Calculated properties

With r2SCAN+U, we obtain for MgCrV(PO4)2F2 in P1 a field gradient Vzz (Mg) of -1.52 ×10²¹ V/m², a field gradient's asymmetry (Mg) of 0.71, a quadrupole coupling size (Mg) of 7.30 MHz, a highest NQR line (Mg) of 2.03 MHz, a field gradient Vzz (Cr) of 3.28 ×10²¹ V/m² and a field gradient's asymmetry (Cr) of 0.21.

With r2SCAN+rVV10, we obtain for phosphorus(V) bromide (PBr5) in Pbcm a field gradient Vzz (P) of -0.34 ×10²¹ V/m² and a field gradient's asymmetry (P) of 0.75.